Calculated properties

With harmonic transition-state theory on RPBE//rev-vdW-DF2, we obtain for the loss of one Br atom from adsorbed MoBr$_{4}$ to the Mo(110) surface, leaving MoBr$_{3}$* and Br*, at a silicon precoverage of 10.7 atoms per nm² (cell cross-section 1.12 nm^2) (remark: no saddle was found on the path; may be too fast, as any rise to the separated fragments isn't counted) a log10 k$_{f}$(200 °C) in s⁻¹ of 11.6, a log10 k$_{f}$(300 °C) in s⁻¹ of 11.9, a log10 k$_{f}$(400 °C) in s⁻¹ of 12.1 and a log10 γ at 300 °C, γ = reaction probability per gas-surface collision of 0.0.
With r²SCAN molecular dynamics, we obtain for the recoil ejection of O from the surface of chlorinated HfO$_{2}$($\bar{1}$11) (monoclinic) with 2.3 terminal Cl and 6.9 bridging Cl per square nanometre (1.31 nm² slab at 0 K, O launched at 13.65 eV along the outward normal from 3.14 Å below the top atom, 4 bonds to substrate Hf, single run) an atomic-sphere magnetic moment of the O at t = 40.7 fs of 0.00 μB, an atomic-sphere magnetic moment of the O at t = 49.42 fs of 0.00 μB, an atomic-sphere magnetic moment of the O at t = 57.36 fs of 0.00 μB, an atomic-sphere magnetic moment of the O at t = 67.59 fs of 1.34 μB, an atomic-sphere magnetic moment of the O at t = 77.73 fs of 1.44 μB and an atomic-sphere magnetic moment of the O at t = 87.86 fs of 1.51 μB.
Calculations on substitutional cadmium on the vanadium site (Cd$_\text{V}$) in trigonal V$_{2}$N (P$\bar{3}$1m) with RPBE on r²SCAN geometries (remark: not checked against measurements) yield a heat of solution of cadmium (references: bulk Cd and bulk V) of 4.25 eV.
Calculations on the loss of one I atom from adsorbed CH$_{3}$CH$_{2}$I to the Ir(111) surface, leaving C$_{2}$H$_{5}$* and I*, at a chlorine precoverage of 7.8 atoms per nm² (cell cross-section 1.03 nm^2) with RPBE//rev-vdW-DF2 (remark: not checked against measurements; the layer rearranges into a higher form than its reference, and a lower one may exist; the search may have missed a lower arrangement of the layer) yield an energy change of the surface reaction, each species adsorbed on its own of 0.36 eV.
With r²SCAN ΔSCF, we obtain for a Ga atom (neighbours O at 1.82, 1.82, 1.85 and 1.88 Å; nearest metal Zn at 2.95 Å; 2.29 Å from the defect) at interstitial H (charge +1; as a hydroxyl; nearest metals Ga at 2.3 Å, Ga at 2.5 Å, Ga at 2.5 Å, Ga at 2.9 Å and Zn at 3.0 Å) in amorphous indium gallium zinc oxide with an atomic ratio of In:Ga:Zn = 2:3:1 (remark: not checked against measurements; a learned potential made the glass; includes a lasting rearrangement of the glass; without the cell's charged background, about 0.2 eV higher per unit of positive charge) a Ga 2p BE shift vs. mean Ga BE of the defect-free film of 0.57 eV.
With PBE0-D3(BJ)/SMD//B3LYP-D4, we obtain for the wet-etch step in which H$_{3}$PO$_{4}$ in water breaks the Ga-As bond of the GaAs cluster model Ga(OH)$_{2}$(H$_{2}$O)-AsH$_{2}$ (pathway with the entering group first bound to the metal, at 1 M etchant with 3 more explicit waters) (remark: this method missed its lab check; includes the metal's uptake of water; the metal may hold too few waters) a G(INT2) − G(separated reactants) at 25 °C (bond intact, new non-aqua ligand on the metal) of 1.3 kJ mol⁻¹.
With B2GP-PLYP-D3(BJ)//ωB97X-D3(BJ), we obtain for the gas-phase dissociative electron attachment e⁻ + AsH2(NiPr2) → AsH2 + NiPr2⁻ (remark: not checked against measurements) a 0 K thermochemical threshold energy of 1.45 eV.
Calculations on one H2O molecule in glassy GeSe (at one supercell's bottleneck, with a closest H–Se contact of 2.33 Å and its centre 2.62 Å from the nearest atom of the empty host) with transition-state theory on r²SCAN+rVV10 (remark: not checked against measurements; a learned potential made the glass; uncertain by an order of magnitude or more; a real film may be far more permeable) yield a log10 of that cell's dilute-gas permeability in mol/(m s Pa) at 200 °C of -16.1 and a log10 of that cell's dilute-gas permeability in mol/(m s Pa) at 400 °C of -15.7.